Simulation summary

[a search for hops corrected in HSE06 (with a learned potential, which alone relaxed some or all structures)] Li5AlH2F6 (space group P4332), ion: Li, by: vacancy, directions: 3: Li vacancy migration barrier for 3D diffusion (HSE06) = 0.12 eV